DFT results

Task: estimate the DFT-r2SCAN result for palladium replacing iridium in La2Ir3Ga (R-3m) (1 in 12).
Answer: substitutional energy -0.2 eV

Task: estimate the PBEsol+SOC result for zircon-type SmCrO4.
Answer: highest spin moment of any atom 5.158 μ_B and max. abs. orbital moment on a single atom 2.144 μ_B

Task: estimate the r2SCAN+D3(BJ) result for a neutral vacant gallium site (site 1 of 2) in Ga2Al3P2Sb3 (R3m) (40-atom cell) (remark: doubtful: the moment doesn't fit the electron count, so bands are partly filled on this k-mesh).
Answer: net magnetic moment of the simulation cell (spin only) 0.778 μ_B and highest spin moment of any atom 0.280 μ_B

Task: estimate the EAM (force field) result for TiTaMo2 (P4mm).
Answer: lowest zone-centre optic mode frequency (negative when imaginary) 126.5 cm-1

Task: estimate the r2SCAN+SOC result for a (110)-oriented Ag5Cu2 surface (I4/mmm) (10.0 Å film) (remark: doubtful: it includes the strain energy of another functional's geometry).
Answer: surface energy per unit area 1.1 J/m²

Q: What does DFT-HSE06 give for MgLa2Ga2 (P4/mbm)?
A: The density of states within about 0.4 eV of the Fermi energy is 0.874 states/eV per atom.

Q: What does TM give for CuGa2PSe2 (I-4m2)?
A: The volume per atom is 21 Å³ per atom.

Task: estimate the DFT-PBEsol result for a (110)-oriented Au3Cu surface (Pmmm) (6.1 Å film).
Answer: density of states within about 0.2 eV of the Fermi energy 0.377 states/eV per atom

Task: estimate the DFT-r2SCAN result for a (110)-oriented ZrNH surface (F-43m) (8.8 Å film).
Answer: E_vac − E_VBM 4.6 eV

Task: estimate the vdW-DF-C09 result for a neutral O vacancy (3-fold site) in SrSiV2O8 (P-3) (36-atom cell).
Answer: net magnetic moment of the simulation cell (spin only) 2 μ_B and highest spin moment of any atom 0.873 μ_B

Task: estimate the r2SCAN+SOC result for a neutral vacant tungsten site (site 1 of 3) in Nb3W3Mo (Cm) (28-atom cell, from the pure elements) (remark: doubtful: it includes the strain energy of another functional's geometry).
Answer: ΔEf 3.9 eV

Task: estimate the DFT-r2SCAN result for EuZn11 (I41/amd).
Answer: density of states within about 0.4 eV of the Fermi energy 0.538 states/eV per atom, spin polarization near the Fermi level 67.06 % and highest spin moment of any atom 6.860 μ_B

Task: estimate the DFT-PBEsol result for a (100)-oriented Pt7ZnSi2 surface (I4/mmm) (5.9 Å film).
Answer: calculated band-gap energy 0.0 eV

Q: What does DFT (LDA) give for a neutral Zn-on-Mg antisite (site 1 of 2) in Mg2Cd3Zn3O8 (Pm) (32-atom cell, from the pure elements) (remark: doubtful: it includes the strain energy of another functional's geometry)?
A: The ΔEf is 2.5 eV.

Q: What does PET-MAD-S 1.6 (machine-learned potential) give for a (001)-oriented ZrTa5Ru6 surface (P2/m) (6.8 Å film)?
A: The surface energy per unit area is 2.5 J/m².

Task: estimate the PET-MAD-S 1.6 (machine-learned potential) result for CaSc2Pt3 (P4/mmm).
Answer: elastic stiffness c44 42.04 GPa, Voigt-Reuss-Hill Poisson ratio ν_VRH 0.303, polycrystalline P-wave velocity 3.723 km s⁻¹, transverse wave speed cT in a polycrystalline solid 1.980 km s⁻¹ and elastic-constant Debye temperature TD 247.3 K

Q: What does DFT-PBEsol give for HfNb2C3 (P-3m1)?
A: The formation enthalpy is -0.8 eV per atom.

Q: What does DFT-PBEsol give for Ag2MnSnBr6 (R-3)?
A: The hole effective mass (harmonic mean over directions) is 0.608 m₀, the highest spin moment of any atom is 4.327 μ_B, the magneto-crystalline anisotropy energy per atom (positive values indicate an easy axis) is -0.008 meV atom⁻¹, the Ku is -0.045 MJ/m³ and the orbital moment m_orb of the most strongly magnetic element is 0.013 μ_B.

Q: What does r2SCAN+SOC give for a (11-20)-oriented Nb2CuC MAX phase surface (4.7 Å film) (remark: doubtful: it includes the strain energy of another functional's geometry)?
A: The surface energy per unit area is 2.4 J/m².

Task: estimate the rMS-RPBEl result for Pd substituting for Si in Y5Si3 (P63/mcm) (1 in 12) (remark: doubtful: it includes the strain energy of another functional's geometry).
Answer: substitutional energy 0.6 eV

Q: What does PBEsol+DMFT give for Si substituting for Al (site 3 of 4) in NiCu3Al2 (P3m1) (25% Si)?
A: The maximum long-time d-shell magnetic moment in the paramagnetic phase is 0.307 μ_B and the maximum equal-time d-shell moment is 1.019 μ_B.

Task: estimate the PET-OMat-S (machine-learned potential) result for Zr3Ta3NiGe2 (P-62m).
Answer: bulk modulus K 154 GPa

Task: estimate the DFT-r2SCAN result for a free-standing 2D crystal of MnSeF (P3m1) (3 layers).
Answer: magnetic moment 1.3 μ_B/atom

Q: What does DFT-HSE06 give for the (11-20) surface of Mg2HgZnTe4 (P3m1) (6.7 Å film)?
A: The calculated min. direct gap is 2.630 eV.

Task: estimate the DFT-PBEsol result for magnesium replacing calcium in CaRuZn (C2/m) (1 in 12).
Answer: density of states within about 0.4 eV of the Fermi energy 0.604 states/eV per atom

Q: What does r2SCAN+D4 give for CdHg3SeS3 (R3m) (remark: doubtful: it includes the strain energy of another functional's geometry)?
A: The ΔE_mix vs. P-43m CdHg3Se4 and P-43m CdHg3S4 is 4.140 meV atom⁻¹.

Task: estimate the optB86b-vdW result for ScHfN2 (P4/mmm).
Answer: calculated band-gap energy 0.0 eV

Task: estimate the TM result for Zr3N2 (Immm) (remark: doubtful: it includes the strain energy of another functional's geometry).
Answer: formation enthalpy -1.6 eV per atom

Task: estimate the DFT-r2SCAN result for Re substituting for Mn in TiMn2Al (P4/mmm) (1 in 16) (remark: doubtful).
Answer: density of states within about 0.4 eV of the Fermi energy 0.561 states/eV per atom, spin polarization near the Fermi level -30.32 %, net magnetic moment of the simulation cell (spin only) 27.15 μ_B and highest spin moment of any atom 2.755 μ_B

Q: What does PET-OMat-S (machine-learned potential) give for TaCo2Al5 (I4/mmm)?
A: The formation enthalpy is -0.4 eV per atom.

Task: estimate the DFT-r2SCAN result for a (010)-oriented Mn3Ru2CoAs3 surface (Amm2) (22.0 Å film).
Answer: WF 4.2 eV

Task: estimate the DFT-HSE06 result for Hf3IrAl3Si2 (P-62m) (remark: doubtful: it includes the strain energy of another functional's geometry).
Answer: formation enthalpy -0.8 eV per atom